crystal  functional  remark  adsorption energy referenced to the isolated gas-phase atom (negative if bound) [eV]
a single F adatom on bare RuAl(110)  rev-vdW-DF2  not checked against measurements  -4.763
a single V adatom on Fe(100)  RPBE  the same calculation in r2SCAN+rVV10 missed its lab check on metal adatoms; functionals disagree on its spin  -4.387
a single H adatom on monolayer 1T-HfSe2  r2SCAN+rVV10  not checked against measurements; may depend on the cell and k-mesh  -1.109
lone Cu adatom on a coherently strained 2 ML Cu overlayer on W(110)  RPBE  the same calculation in r2SCAN+rVV10 missed its lab check on metal adatoms; a lower site may have been missed; the adatom is partly embedded, or the surface buckles under it; the added element's arrangement is assumed  -2.451
W/Ta(110) (single adatom, 1.5% biaxial tensile strain)  r2SCAN+rVV10  this method missed its lab check on metal adatoms  -6.543
a single Ir adatom on monolayer MoS2  r2SCAN+rVV10  this method missed its lab check on metal adatoms  -3.192
single Ru adatom on bare rutile TiO2(110)  GGA-PBEsol  the same calculation in r2SCAN+rVV10 missed its lab check on metal adatoms; the adatom is metastable, as it's lower once it enters or rearranges the surface; depends on the slab's thickness  -3.524
single-atom Ti on H-saturated diamond(111) (one H per top-layer C)  r2SCAN+rVV10  this method missed its lab check on metal adatoms  -0.311